r2SCAN meta-GGA run on Ti2N (space group No. 136), vacancy-assisted calcium migration, on Ti's site, paired with a vacancy of Ti finished: magnetic moment of Ca at the transition state = 0 μ_B, relaxation volume at the saddle point = 6.7 Å³, shortest Ca-N interatomic distance at the saddle point = 2.22 Å, shortest Ca-Ti interatomic distance at the saddle point = 2.82 Å